First-principles data

formula; space group; system; theory; heat of formation [eV atom⁻¹]; experiment
tetragonal PtNiMg2Sb2; P-4m2; -; r²SCAN+rVV10; -0.6; -
cubic NiGeSe; P2_13; -; DFT-r2SCAN; -0.3; -
trigonal PbGe5Te6; P3m1; -; r²SCAN+rVV10; -0.1; -
tetragonal LaBaTlF6; I4mm; -; DFT-PBEsol; -3.5; -
tetragonal In6Pb3Sr2Te5; P4/mmm; -; r²SCAN+rVV10; -0.6; -
cubic IrLi2Sb; F-43m; -; DFT-r2SCAN; -0.5; -
LiI3; P42/mcm; -; r²SCAN+D4; -0.6; -
MAX-phase GaTa2C; -; -; DFT-r2SCAN; -0.6; -
tetragonal PbAgBa4P; P4/mmm; -; DFT-PBEsol; -0.6; -
tetragonal Au3CsGe; P4mm; -; DFT-r2SCAN; -0.2; -
rhombohedral InCoO3; R3c; spin-unpolarized; r²SCAN+U; -1.5; -
LiGaH4; I41/a; -; r²SCAN+rVV10; -0.1; -
tetragonal YCaPS; P4/mmm; -; DFT-r2SCAN; -2.1; -
ZrBeB; Immm; -; DFT-r2SCAN; -0.6; -
defect chalcopyrite zinc indium selenide; -; -; optB86b-vdW; -0.6; -
trigonal Ta2PSe2; P-3m1; -; optB86b-vdW; -0.7; -
orthorhombic VFePb2O6; Amm2; -; r²SCAN+U; -1.8; -
hexagonal IrSb; P6_3/mmc; -; r²SCAN+rVV10; -0.2; -
rhombohedral GaGe2P; R3m; -; DFT-HSE06; -0.2; -
monoclinic dipotassium disilicate; C2/c; -; r²SCAN+rVV10; -2.8; K2Si2O5 (phase not stated): formation enthalpy -593.5 kcal/mol (298 K, crystalline, from the elements)
monoclinic Fe3TlTe3; P2_1/m; -; r²SCAN+rVV10; -0.1; -
tetragonal ordered Mg0.5Cd0.5Pd; P4/mmm; -; DFT-r2SCAN; -0.6; -
tetragonal Au4CsP4; I-4m2; -; DFT-PBEsol; -0.2; -
tetragonal Ti2NH; P-42_1m; -; DFT-r2SCAN; -1.2; -
hexagonal CuIrTh; P-6m2; -; r²SCAN+rVV10; -0.5; -
cubic ordered Na1.75Li0.25O; P-43m; -; DFT-r2SCAN; -1.4; -
ScCuSi; Cmcm; -; DFT-r2SCAN; -0.5; -
orthorhombic lithium metathiogermanate; Imm2; -; DFT-r2SCAN; -1.0; -
orthorhombic In2BaTe4; C222; -; r²SCAN+rVV10; -0.9; -
TlGeBrCl2; Cm; -; r²SCAN+rVV10; -0.9; -
CaAl2Si2O8; P-4; -; DFT-r2SCAN; -3.2; CaAl2Si2O8 (triclinic, P-1): formation enthalpy -4229.1 kJ/mol (298.15 K)
rhombohedral ordered In0.5Al0.5As; R3m; -; optB86b-vdW; -0.3; -